crystal, space group, case, functional, result, expt.
PdPt, P4/mmm, on the lattice of PdNi, DFT-LDA, density of states within about 0.2 eV of the Fermi energy 1.307 states/eV per atom; Fermi-surface average of vF 4.480 10⁵ m/s, -
TeMoSe6, #25, -, DFT (PBE), density of states within about 0.2 eV of the Fermi energy 0.643 states/eV per atom, -
hafnium platinum selenide (HfPtSe4), #12, "-1.5% (100) biaxial strain, out-of-plane dimension fixed", rev-vdW-DF2, density of states within about 0.2 eV of the Fermi energy 0.163 states/eV per atom; ΔE vs. the undeformed cell 4.304 meV/atom; ⟨σ∥⟩ (tension positive) -1.887 GPa, -
zirconium tantalum niobium nitride (ZrTaNb2N4), #166, -, vdW-DF-cx, density of states within about 0.2 eV of the Fermi energy 0.393 states/eV per atom, -
Co, #227, -, DFT (PBEsol), density of states within about 0.2 eV of the Fermi energy 1.176 states/eV per atom; spin polarisation in the vicinity of the Fermi level -76.34 %; G_VRH 92.21 GPa; Young's modulus (Voigt–Reuss–Hill average) 242.6 GPa; largest local magnetic moment (spin contribution) 1.857 μB; E − E_hcp 223.2 meV/atom, "Co (hcp (A3), P63/mmc): shear modulus = 79.92 GPa; Co (hcp, P63/mmc): Young's modulus = 206 GPa; Co (phase not stated): ordered moment = 1.71 μB (for Co, spin moment, 3d plus 4s, neutron diffraction)"
calcium tin zinc selenide (CaSn2ZnSe4), #99, under 4 GPa, WC, density of states within about 0.2 eV of the Fermi energy 0.216 states/eV per atom, -
Ti2VCu3, P3m1, at 8 GPa, AM05, density of states within about 0.2 eV of the Fermi energy 0.856 states/eV per atom, -
TiMo, R-3m, -, DFT (PBE), density of states within about 0.2 eV of the Fermi energy 1.266 states/eV per atom; Fermi-surface average of vF 4.100 10⁵ m/s, -
ordered Ge0.5Si1.5C3, #160, under 8 GPa, GFN1-xTB (tight binding), density of states within about 0.2 eV of the Fermi energy 0.165 states/eV per atom, -
Ba2TiTaO6, P4/mmm, +2% biaxial strain in the (001) plane, RPBE, density of states within about 0.2 eV of the Fermi energy 0.249 states/eV per atom, -
Ti, #225, -, DFT (PBE), density of states within about 0.2 eV of the Fermi energy 1.724 states/eV per atom; Fermi-surface average of vF 3.367 10⁵ m/s; energy relative to bcc -51.29 meV/atom, -
hafnium zirconium vanadium nitride (HfZr2VN4), #25, "ε_[010] = +1.2%, uniaxial", DFT (PBE), density of states within about 0.2 eV of the Fermi energy 0.430 states/eV per atom; spin polarisation in the vicinity of the Fermi level 16.07 %; largest local magnetic moment (spin contribution) 1.445 μB; ΔE vs. the undeformed cell 2.390 meV/atom; σ_uniaxial (tensile > 0) 5.719 GPa, -
zirconium hafnium indium carbide (ZrHfInC), #187, with the lattice vectors of ZrTiInC, DFT-LDA, density of states within about 0.2 eV of the Fermi energy 0.271 states/eV per atom, -
Hf2Zr3N5, R-3m, +0.5% uniaxial strain along [010], DFT (PBE), density of states within about 0.2 eV of the Fermi energy 0.327 states/eV per atom; ΔE vs. the undeformed cell 0.305 meV/atom; σ_uniaxial (tensile > 0) 1.804 GPa, -
Se, Pm-3m, -, r²SCAN+D3(BJ), density of states within about 0.2 eV of the Fermi energy 0.466 states/eV per atom; Fermi-surface average of vF 16.56 10⁵ m/s; energy relative to the P3221 phase 218.6 meV/atom, -
InAlPSb, P3m1, -, DFT (PBE), density of states within about 0.2 eV of the Fermi energy 0.081 states/eV per atom, -
CuGeO2, #8, -, rev-vdW-DF2, density of states within about 0.2 eV of the Fermi energy 0.429 states/eV per atom; spin polarisation in the vicinity of the Fermi level -51.33 %; largest local magnetic moment (spin contribution) 0.274 μB, -
AuSbTe2, #160, "-4.5% (11-20) biaxial strain, out-of-plane dimension fixed", DFT (PBE), density of states within about 0.2 eV of the Fermi energy 0.540 states/eV per atom; ⟨σ∥⟩ (tension positive) -7.550 GPa, -
Ge2Si, Fm-3m, -, DFT-LDA, density of states within about 0.2 eV of the Fermi energy 0.532 states/eV per atom; Fermi-surface average of vF 10.94 10⁵ m/s, -
CuMg, Pm-3m, +1.5% shear strain between [001] and [110], DFT (PBEsol), density of states within about 0.2 eV of the Fermi energy 0.290 states/eV per atom; Fermi-surface average of vF 11.56 10⁵ m/s; ΔE vs. the undeformed cell 0.622 meV/atom; shear component of the stress tensor 0.958 GPa, -
CsCl-type CoSi, -, +3.6% (111) biaxial strain, r2SCAN meta-GGA, density of states within about 0.2 eV of the Fermi energy 0.331 states/eV per atom; Fermi-surface average of vF 3.489 10⁵ m/s; spin polarisation in the vicinity of the Fermi level -39.46 %; largest local magnetic moment (spin contribution) 0.964 μB; ΔE vs. the undeformed cell 29.00 meV/atom; ⟨σ∥⟩ (tension positive) 11.38 GPa, -
copper zinc tin oxide (CuZnSn2O6), #146, -, PBE+U, density of states within about 0.2 eV of the Fermi energy 0.426 states/eV per atom; spin polarisation in the vicinity of the Fermi level -99.69 %; largest local magnetic moment (spin contribution) 0.588 μB, -
platinum cobalt nickel silicide (PtCo2NiSi4), #6, -, DFT (PBEsol), density of states within about 0.2 eV of the Fermi energy 0.306 states/eV per atom, -
Pt2Pd4GeSi2, Amm2, +0.8% uniaxial strain along [001], r2SCAN meta-GGA, density of states within about 0.2 eV of the Fermi energy 0.200 states/eV per atom, -